FePd2 [I4/mmm, no. 139]
functional: r²SCAN
nearest neighbours (Fe–Pd): 2.64 Å

Au3Sb2 [C2/c]
functional: r²SCAN
nearest neighbours (Au–Sb): 2.68 Å

Cs6Co3Br14 [P1]
functional: r²SCAN+U+rVV10
nearest neighbours (Co–Br): 2.38 Å
nearest neighbours (Cs–Br): 3.51 Å

CaAc2H8 [Immm]
functional: r²SCAN
nearest neighbours (Ca–H): 2.28 Å
nearest neighbours (H–H): 2.39 Å
nearest neighbours (Ac–H): 2.50 Å

CaTmAgTe3 [P21/m, no. 11]
functional: r²SCAN+rVV10
nearest neighbours (Ag–Te): 2.78 Å
nearest neighbours (Tm–Te): 3.02 Å
nearest neighbours (Ca–Te): 3.21 Å

CoPO4 [Cmcm, no. 63]
functional: r²SCAN+U
nearest neighbours (P–O): 1.53 Å
nearest neighbours (Co–O): 1.86 Å

AgSnBr3 [P21/m, no. 11]
functional: r²SCAN+rVV10
nearest neighbours (Sn–Br): 2.75 Å
nearest neighbours (Ag–Br): 2.81 Å

C20H14Br4N6O6 [P-1, no. 2]
functional: r²SCAN+rVV10
nearest neighbours (H–O): 0.96 Å
nearest neighbours (C–H): 1.08 Å
nearest neighbours (C–O): 1.22 Å
nearest neighbours (N–N): 1.31 Å
nearest neighbours (C–N): 1.33 Å
nearest neighbours (C–C): 1.39 Å

ScMg4In5 [P4/mmm]
functional: r²SCAN
nearest neighbours (Mg–In): 3.13 Å
nearest neighbours (Sc–In): 3.14 Å

Ta2RhPt [I4/mmm]
functional: r²SCAN
nearest neighbours (Ta–Pt): 2.82 Å
nearest neighbours (Ta–Rh): 2.82 Å

VNi9In2 [P4/mmm, no. 123]
functional: r²SCAN
nearest neighbours (Ni–Ni): 2.45 Å
nearest neighbours (V–Ni): 2.45 Å
nearest neighbours (Ni–In): 2.57 Å

Ta5Mn4Rh [P4/mmm, no. 123]
functional: r²SCAN
nearest neighbours (Ta–Mn): 2.61 Å
nearest neighbours (Ta–Rh): 2.78 Å

Ba2(O2)F2 [C2/m, no. 12]
functional: r²SCAN
nearest neighbours (O–O): 1.49 Å
nearest neighbours (Ba–F): 2.68 Å

La2YPt3Ge4 [P-4m2, no. 115]
functional: r²SCAN
nearest neighbours (Pt–Ge): 2.50 Å
nearest neighbours (Y–Ge): 2.84 Å
nearest neighbours (La–Ge): 3.31 Å

Y3Co2Ge4 [C2/m, no. 12]
functional: r²SCAN
nearest neighbours (Co–Ge): 2.24 Å
nearest neighbours (Y–Co): 3.01 Å
nearest neighbours (Y–Ge): 3.01 Å

AgMnBr3 [C2/m, no. 12]
functional: r²SCAN+U+rVV10
nearest neighbours (Ag–Br): 2.61 Å
nearest neighbours (Mn–Br): 2.68 Å